Simulation summary

Compound  Space group  System  Functional  Remark  Result  experiment
MnBa2O3  P-3m1, no. 164  at 4 GPa  hybrid DFT (HSE06)  doubtful: two programs disagree under PBEsol  calculated VBM–CBM gap 2.51 eV  -
AlNi2  I4/mcm, no. 140  -  BLYP  doubtful: it includes the strain energy of another functional's geometry  ΔH_f -0.24 eV atom⁻¹  -
Pb2Li4S5O  Cm, no. 8  -  DFT-PBEsol  without LO-TO splitting  maximum zone-center phonon frequency (no LO-TO splitting) 441 1/cm  -
CSi4  I-4m2, no. 119  -  DFT (r2SCAN)  -  density of states N(E) averaged over approximately E_F ± 0.2 eV 0.063 states/eV per atom  -
Ni3Pt3Co2  Cm, no. 8  -  PET-OMat-S (machine-learned potential)  -  ΔH_f -0.02 eV atom⁻¹  -
C6H10F6N2Si  P2/c  at 2 GPa  r2SCAN+rVV10  -  calculated smallest valence-to-conduction band gap at the same k-point 4.500 eV  -
B2 PdMn  -  -2.4% biaxial strain in the (001) plane  PBEsol+DMFT  not the ground state  long-time d-shell moment in the paramagnet (maximum over sites) 3.945 μ_B; highest instantaneous on-site magnetic moment of the d electrons 4.026 μ_B  -
SnMnLi2Se4  I-4, no. 82  -1.5% biaxial strain in the (110) plane  DFT-PBEsol  -  calculated VBM–CBM gap 1.05 eV  unstrained SnMnLi2Se4 (orthorhombic): band gap 2.03 eV
PdPt2RhSc4  R-3m, no. 166  -  mBEEF  -  ΔH_f -1.21 eV atom⁻¹  -
ordered GaTe0.25S0.75  Pm, no. 6  -  rev-vdW-DF2  -  volume per atom 24.3 Å³ per atom  -
MnS  P42/mnm, no. 136  -  DFT-PBEsol  doubtful  electron band mass 1.75 m_e  -
Nb10Pb7  P-31m  -  PET-MAD-S 1.6 (machine-learned potential)  without LO-TO splitting  maximum zone-center phonon frequency (no LO-TO splitting) 229 1/cm  -